Within HSE06 ΔSCF on r2SCAN+rVV10 geometries, a C atom (in C8H25HfN4; bonded to 3 H and N; C-N 1.46 Å; one of 2 alike) of reacted Hf(NMe2)4 (turned into C8H25HfN4 (with H from the slab, on O)) on Si0.5Ge0.5(100), with OH on each dimer's Si and H on its Ge, on alternate sides of the row (coverage 0.82 per nm²) (remark: not checked against measurements; one random arrangement of the alloy; other products may be lower) is found to have a core-level C 1s binding-energy shift (relative to C bonded to 3 H and N in gaseous Hf(NMe2)4, a mean over 8 such atoms) of -1.33 eV. A C atom (in C8H13HfO; bonded to H, 2 C and Hf; one of 4 alike) of the adsorbed product of the step O-H* + Hf(MeCp)2Me(OMe) → O-Hf(MeCp)Me(OMe)* + MeCpH on hydroxylated monoclinic HfO2(-111), with 2.3 terminal OH and 2.3 bridging OH per nm² (coverage 0.76 per nm²) was studied in PBEsol ΔSCF on r2SCAN+rVV10 geometries (remark: not checked against measurements; the product may have lower forms), where its core-level C 1s binding-energy shift (relative to C bonded to H, 2 C and Hf in gaseous Hf(MeCp)2Me(OMe), a mean over 4 such atoms) equals -0.24 eV. Within HSE06 ΔSCF on r2SCAN+rVV10 geometries, a C atom (bonded to H, 2 C and Sc; C-C 1.42 to 1.43 Å, C-Sc 2.44 Å) of intact adsorbed Sc(MeCp)3 on silanol-terminated SiO2 (α-cristobalite, (101) face) with 4.9 single ≡Si–OH sites per nm² (surface coverage 0.61 nm⁻²) (remark: not checked against measurements; partly dissociated, with a bond stretched by over 18%) is found to have a core-level C 1s binding-energy shift (relative to C bonded to H, 2 C and Sc in gaseous Sc(MeCp)3, 1.41, 1.41 and 2.50 Å from its heavy neighbours) of -1.08 eV. A C atom (bonded to 3 H and N; one of 4 alike) of intact adsorbed Hf(NEtMe)4 on ZrO2(-111) (monoclinic, hydroxylated, bridging OH at 4.5 nm⁻²) (surface coverage 0.75 nm⁻²) was studied in PBEsol ΔSCF on r2SCAN+rVV10 geometries (remark: not checked against measurements; at best metastable, as a reacted form is lower; a bond of the surface opens), where its core-level C 1s binding-energy shift (relative to C bonded to 3 H and N in gaseous Hf(NEtMe)4, a mean over 4 such atoms) equals -1.20 eV. Within all-electron r2SCAN ΔSCF on r2SCAN+rVV10 geometries, a C atom (bonded to 3 H and Si; one of 3 alike) of gaseous aminotrimethylsilane (SiMe3(NH2)) (free molecule) is found to have a core-level C 1s binding-energy shift (relative to C bonded to 4 H in gaseous CH4) of -1.11 eV. A C atom (bonded to 3 H and Si; one of 3 alike) of intact adsorbed SiMe3(OH) on pristine Rh(111) (surface coverage 1.01 nm⁻²) was studied in RPBE ΔSCF on r2SCAN+rVV10 geometries (remark: not checked against measurements), where its core-level C 1s binding-energy shift (relative to C bonded to 3 H and Si in gaseous SiMe3(OH), after adding the adsorbate-free surface's work function) equals -0.91 eV. Within HSE06 ΔSCF on r2SCAN geometries, P on Si's site next to Sc on Si's site in 4H-SiC in P63mc (4H polytype, charge 0, on the Si site with 4 C at 1.88 to 1.89 Å, atom: C with 1 P at 1.75 Å, 2 Si at 1.86 to 1.87 Å and 1 Sc at 2.14 Å, 1.7 Å from the defect) (remark: such values missed their lab check) is found to have a core-level C 1s binding-energy shift (relative to the same site in the perfect crystal) of -0.25 eV and a core-level C 1s binding-energy shift (relative to the mean over C's sites in the perfect crystal) of -0.28 eV. Within PBEsol ΔSCF on r2SCAN+rVV10 geometries, a C atom (bonded to 3 C; 3.0 Å above the adsorbate-free surface's top heavy atom) of intact adsorbed Mg(EtCp)2 on hydroxylated α-Al2O3(0001) surface with 15.3 bridging OH groups per nm² (surface coverage 0.73 nm⁻²) (remark: not checked against measurements; partly dissociated, with a bond stretched by over 18%) is found to have a core-level C 1s binding-energy shift (relative to C bonded to 3 C and Mg in gaseous Mg(EtCp)2) of -2.79 eV. A C atom (in C2H6Al; bonded to 3 H and Al) of the adsorbed product of the step AlHMe2 → AlMe2* + H* on pristine W(110) (surface coverage 0.88 nm⁻²) was studied in PBEsol ΔSCF on r2SCAN+rVV10 geometries (remark: not checked against measurements; the product may have lower forms), where its core-level C 1s binding-energy shift (relative to C bonded to 3 H and Al in gaseous AlHMe2, after adding the adsorbate-free surface's work function) equals -1.54 eV. A C atom (in a molecule with no bond to the surface; bonded to 3 H and N; one of 6 alike) of intact adsorbed SiH(NMe2)3 on NH2/NH-terminated β-Si3N4(0001) with 6.0 NH2 nm⁻² and 6.0 NH nm⁻² (surface coverage 0.67 nm⁻²) was studied in PBEsol ΔSCF on r2SCAN+rVV10 geometries (remark: not checked against measurements), where its core-level C 1s binding-energy shift (relative to C bonded to 3 H and N in gaseous SiH(NMe2)3) equals -1.06 eV. A C atom (in C6H6N; bonded to H and 2 C; one of 5 alike) of the adsorbed product of the step OH* + aniline → NHPh* + H2O on hydroxylated wurtzite ZnO(0001) (5.6 bridging OH/nm²) (surface coverage 0.92 nm⁻²) was studied in PBEsol ΔSCF on r2SCAN+rVV10 geometries (remark: not checked against measurements; the slab has an unscreened polarization field; the product may have lower forms), where its core-level C 1s binding-energy shift (relative to C bonded to H and 2 C in gaseous aniline, C-C 1.39 to 1.40 Å) equals -2.44 eV. A C atom (in C5H5N; bonded to H and 2 C; one of 3 alike) of reacted pyridine (inserted into a surface Si-Si bond) on Si(100)-(2×1):F with F–Si–Si–F dimers (surface coverage 0.85 nm⁻²) was studied in r2SCAN ΔSCF on r2SCAN+rVV10 geometries (remark: not checked against measurements; other products may be lower), where its core-level C 1s binding-energy shift (relative to C bonded to H and 2 C in gaseous pyridine, a mean over 3 such atoms) equals -0.67 eV, its initial-state part of the C 1s shift (relative to C bonded to H and 2 C in gaseous pyridine, a mean over 3 such atoms) equals 1.02 eV and its final-state (screening) part of the C 1s shift (relative to C bonded to H and 2 C in gaseous pyridine, a mean over 3 such atoms) equals -1.69 eV. A C atom (bonded to 3 H and N) of gaseous ethylmethylamine (HNEtMe) (free molecule) was studied in all-electron r2SCAN ΔSCF on r2SCAN+rVV10 geometries, where its core-level C 1s binding-energy shift (relative to C bonded to 4 H in gaseous CH4) equals 0.46 eV. A C atom (bonded to 1 H at 1.08 Å and 3 C at 1.64 to 1.65 Å; 0.9 Å from the defect's centre; 0.9 Å into the 4H-SiC from the interface at the Si face (0001) of 4H-SiC) at a regular C-C bond with added F (charge -1; 0.2 Å into the 4H-SiC from the interface at the Si face (0001) of 4H-SiC) in a stack of SiO2/4H-SiC (polar faces, model 4) was studied in r2SCAN ΔSCF on HSE06 geometries (remark: atoms' shifts narrowly missed their lab check; one small model of the interface; the passivant doesn't stay bonded at the defect), where its core-level C 1s binding-energy shift (relative to the mean line inside the 4H-SiC without the defect) equals 2.17 eV. Within PBEsol ΔSCF on r2SCAN+rVV10 geometries, a C atom (bonded to 3 H and Al) of intact adsorbed AlMe2(OiPr) on pristine Ir(111) (surface coverage 0.98 nm⁻²) (remark: not checked against measurements; partly dissociated, with a bond stretched by over 18%) is found to have a core-level C 1s binding-energy shift (relative to C bonded to 3 H and Al in gaseous AlMe2(OiPr), 1.95 Å from its heavy neighbour, after adding the adsorbate-free surface's work function) of -0.89 eV. Within HSE06 ΔSCF on r2SCAN+rVV10 geometries, a C atom (in C4H10AlO; bonded to H, O and 2 C) of the adsorbed product of the step O-H* + AlMe2(OiPr) → O-AlMe(OiPr)* + CH4 on OH- and H-passivated Ge(100)-2×1 (one of each per dimer, OH lining one side of the row and H the other) (surface coverage 0.78 nm⁻²) (remark: not checked against measurements; the product may have lower forms) is found to have a core-level C 1s binding-energy shift (relative to C bonded to H, O and 2 C in gaseous AlMe2(OiPr)) of -1.28 eV.